Computed values

Within r²SCAN+rVV10, gallium antimonate (P-421m) is found to have a magnetic moment of 0.00 μ_B/atom. Within r²SCANh, Hg8ZrTi7O24 (R3) is found to have a magnetic moment of 0.00 μ_B/atom.